First-principles data

| crystal | functional | remark | log10 of an upper bound on the high-pressure rate constant in s⁻¹ (200 °C) | log10 of an upper bound on the high-pressure rate constant in s⁻¹ (300 °C) | log10 of an upper bound on the high-pressure rate constant in s⁻¹ (400 °C) |
|---|---|---|---|---|---|
| gas-phase reaction Fe(CO)4(PF3) → Fe(CO)4 + PF3 | a collision-limit estimate on ωB97M(2)//PBE0-D3(BJ) | not checked against measurements; far from the other functionals; a ground state's spin is unsure | -8.3 | -3.4 | 0.0 |
| the gas-phase reaction InMe2(OPh) → InMe2 + OPh | a collision-limit estimate on r2SCAN-D4//PBE0-D3(BJ) | not checked against measurements | -10.2 | -5.0 | -1.4 |